DFT results

Hg2ZnSe2Te [No. 119] by LDA -> C44 22.81 GPa, Poisson's ratio from the Hill-averaged bulk and shear moduli 0.363, aggregate compressional wave velocity V_P 3.244 km s⁻¹, polycrystalline shear wave velocity 1.503 km s⁻¹, Debye temperature (elastic) 167.4 K
Sc2ZrGaC [No. 123] by BEEF-vdW -> DOS near E_F (about ±0.2 eV) 0.410 states/eV per atom
Ge3Si2C [No. 119], at 5 GPa by BEEF-vdW -> DOS near E_F (about ±0.2 eV) 0.030 states/eV per atom
Sr2Mn4PbGe3 [Amm2] by r2SCAN (remark: doubtful: it relaxed to a cell whose proportions differ from the given one's by over 8%) -> magnetic moment per atom 1.60 μB/atom
Cd4S2SeTe [No. 121] by SevenNet-l3i5 (machine-learned potential) -> heat of formation -0.58 eV atom⁻¹
Y3CuNi2 [No. 123] by PBEsol -> heat of formation -0.31 eV atom⁻¹
Ti4Co3Cu [Pmmm], +3% shear strain between [100] and [010] by vdW-DF2 -> DOS near E_F (about ±0.2 eV) 1.002 states/eV per atom, spin polarisation in the vicinity of the Fermi level 34.39 %, largest single-site spin moment (m_max) 0.822 μ_B
A15 Nb3Au, +3% biaxial strain in the (111) plane by PET-OMat-S (machine-learned potential) (remark: without LO-TO splitting) -> highest optical phonon frequency at Γ 246 cm^-1
HfZr2Cu [No. 123] by LDA (remark: without LO-TO splitting) -> highest optical phonon frequency at Γ 185 cm^-1
KLiMgTe2 [No. 119] by QSGW -> computed band gap 3.97 eV
Li2Ga2Se3Te [No. 5] by HSE06 -> Li-site bond length averaged over the 4 nearest neighbours 2.606 angstrom
Ca2Pd2In [Immm] by HSE06 -> computed band gap 0.00 eV
In3Ga2As4P [No. 8] by HSE06 -> conduction-band effective mass 0.05 m0
YScPdCu [No. 216] by WC -> DOS near E_F (about ±0.2 eV) 0.735 states/eV per atom, average electron speed at the Fermi level 4.825 10⁵ m/s
Nb2Al3 [No. 83], on the lattice of Zr2Al3 by r2SCAN -> nearest-neighbor distance averaged over all atoms 2.799 angstrom, Nb-site bond length averaged over the 12 nearest neighbours 2.980 angstrom
AgAuCuZn [Pmmm] by rMS-RPBEl -> heat of formation -0.11 eV atom⁻¹
Ag4Pt2GaSi [P-6m2], on the lattice of Mg4Pt2GaSi by r²SCAN+rVV10+SOC -> DOS near E_F (about ±0.2 eV) 0.394 states/eV per atom
ordered GaP0.2As0.8 [No. 119] by r2SCAN -> hole effective mass (harmonic mean over directions) 0.143 m0
Ag2ZnSiS2Se2 [No. 42] by EV93 (remark: doubtful) -> mean clamped-ion dielectric constant 6.379, mean long-wavelength refractive index 2.526
VMoN [No. 157] by PBEsol -> volume per atom 11.1 Å^3/atom
MgZn8 [I4/mmm] by PET-OMat-S (machine-learned potential) -> bulk elastic modulus 65 GPa
Ga3Al2Bi5 [I-4m2] by PBEsol -> volume per atom 31.9 Å^3/atom
Sc4PTe4 [No. 12] by PBEsol -> heat of formation -1.33 eV atom⁻¹
GaAl3N3As [P3m1], -2.4% biaxial strain in the (0001) plane by r2SCAN -> volume per atom 12.8 Å^3/atom
LiNbO3-type MgTiO3 [R3c], +1% biaxial strain in the (10-10) plane by r2SCAN -> strain energy 1.981 meV/atom, average in-plane normal stress (+ tensile, − compressive) 3.069 GPa
RhCu2In [No. 123] by r2SCAN -> volume per atom 14.2 Å^3/atom
Zr2Ir [I4/mcm] by rev-vdW-DF2 -> volume per atom 20.0 Å^3/atom
CuRh2Zn [No. 119], on the lattice of IrRh2Zn by LDA -> magnetic moment per atom 0.00 μB/atom
Sr5Ca3Ru2N8 [No. 1] by HSE06 -> heat of formation -0.46 eV atom⁻¹
W2Al [No. 164] by EAM (force field) -> bulk elastic modulus 207 GPa
PbZrO3 [No. 8] by PBEsol -> mean clamped-ion dielectric constant 6.183, mean long-wavelength refractive index 2.486 [experiment: PbZrO3 (Pbam): electronic permittivity 4.8, refractive index 2.18 (at 589 nm, middle principal value)]
Cd3HgSTe3 [No. 156], -0.5% uniaxial strain along [11-20] by SOGGA11-X -> computed band gap 2.09 eV